Calculated properties

crystal	space group	theory	result
Ba2GeSb4S10	P42/mbc	an optimally tuned hybrid (PBE-based, with a spin-orbit correction)	offset of the lowest direct gap above the band gap, calculated with the optimally tuned hybrid 0.00 eV
ordered CsTa₀.₄Nb₀.₆O₂F₂	Cm	an optimally tuned hybrid (PBE-based, with a spin-orbit correction)	offset of the lowest direct gap above the band gap, calculated with the optimally tuned hybrid 0.03 eV
CuLuO₂	P6₃/mmc	an optimally tuned hybrid (PBE-based, with a spin-orbit correction)	offset of the lowest direct gap above the band gap, calculated with the optimally tuned hybrid 0.15 eV
In₂ZnGeN₄	I4̄	an optimally tuned hybrid (PBE-based, with a spin-orbit correction)	offset of the lowest direct gap above the band gap, calculated with the optimally tuned hybrid 0.00 eV
Bi3S4Cl	C2/m	an optimally tuned hybrid (PBE-based, with a spin-orbit correction)	offset of the lowest direct gap above the band gap, calculated with the optimally tuned hybrid 0.02 eV
MgHfS3	R3c	an optimally tuned hybrid (PBE-based, with a spin-orbit correction)	offset of the lowest direct gap above the band gap, calculated with the optimally tuned hybrid 0.15 eV
PtSe₂	R3̄m	an optimally tuned hybrid (PBE-based, with a spin-orbit correction)	offset of the lowest direct gap above the band gap, calculated with the optimally tuned hybrid 0.34 eV
Nb₄Li₂O₁₁	R3c	an optimally tuned hybrid (PBE-based, with a spin-orbit correction)	offset of the lowest direct gap above the band gap, calculated with the optimally tuned hybrid 0.26 eV
bixbyite In₂O₃	Ia3̄	an optimally tuned hybrid (PBE-based, with a spin-orbit correction)	offset of the lowest direct gap above the band gap, calculated with the optimally tuned hybrid 0.00 eV
IrP2	Fdd2	an optimally tuned hybrid (PBE-based, with a spin-orbit correction)	offset of the lowest direct gap above the band gap, calculated with the optimally tuned hybrid 0.50 eV
Tc₆Cu₃LiTe₃S₈	R3̄c	an optimally tuned hybrid (PBE-based, with a spin-orbit correction)	offset of the lowest direct gap above the band gap, calculated with the optimally tuned hybrid 0.00 eV
ordered Ga₀.₇₅Al₀.₂₅N	Cm	an optimally tuned hybrid (PBE-based, with a spin-orbit correction)	offset of the lowest direct gap above the band gap, calculated with the optimally tuned hybrid 0.00 eV
2H-WSe₂	-	an optimally tuned hybrid (PBE-based, with a spin-orbit correction)	offset of the lowest direct gap above the band gap, calculated with the optimally tuned hybrid 0.31 eV
Al₅Sc₃O₁₂	Ia3̄d	an optimally tuned hybrid (PBE-based)	offset of the lowest direct gap above the band gap, calculated with the optimally tuned hybrid 0.03 eV; tuned short-range Hartree–Fock exchange fraction 32.2 %; spread of the Wannier function used for tuning 1.00 Å²
2H-SiC	-	an optimally tuned hybrid (PBE-based)	offset of the lowest direct gap above the band gap, calculated with the optimally tuned hybrid 1.88 eV; tuned short-range Hartree–Fock exchange fraction 25.0 %; spread of the Wannier function used for tuning 1.97 Å²
K2PtCl6-type TiRb₂Cl₆	-	an optimally tuned hybrid (PBE-based, with a spin-orbit correction)	offset of the lowest direct gap above the band gap, calculated with the optimally tuned hybrid 0.03 eV